HSE06 gives Nb incorporated on the Cd sublattice in zinc blende cadmium telluride in F-43m (remark: spin-orbit coupling matters here, and is left out; less sure for a partly filled d or f shell) a (0/+) thermodynamic transition level above the valence band edge of 1.51 eV and a donor ionization energy (0/+) of 0.06 eV.

HSE06 predicts that Bi incorporated on the Mo sublattice in 2H-molybdenum ditelluride in P6₃/mmc (remark: spin-orbit coupling matters here, and is left out; this method missed its lab check) has a (0/+) thermodynamic transition level above the valence band edge of 0.28 eV, a donor ionization energy (0/+) of 0.93 eV, an acceptor ionization energy (-/0) of 0.55 eV, a (-/0) thermodynamic transition level below the conduction band edge of 0.66 eV, a (2-/-) thermodynamic transition level above the valence band edge of 0.84 eV and a (2-/-) thermodynamic transition level below the conduction band edge of 0.37 eV.

DD-RSH-CAM gives Pt incorporated on the Ga sublattice in tetragonal GaAlSb₂ in P-4m2 (chemically ordered alloy) (remark: spin-orbit coupling matters here, and is left out; less sure for a partly filled d or f shell; a lower state may be missing) a (0/+) thermodynamic transition level above the valence band edge of 0.14 eV, a donor ionization energy (0/+) of 1.02 eV, an acceptor ionization energy (-/0) of 0.49 eV and a (-/0) thermodynamic transition level below the conduction band edge of 0.67 eV.

r²SCAN with HSE06 band edges predicts that Ta on Zn's site in MgZn3Se4 in P-43m (an ordered alloy) (remark: spin-orbit coupling matters here, and is left out; less sure for a partly filled d or f shell; the host's gap may be too narrow) has a (+/2+) thermodynamic transition level above the valence band edge of 1.12 eV and a (+/2+) thermodynamic transition level below the conduction band edge of 1.52 eV.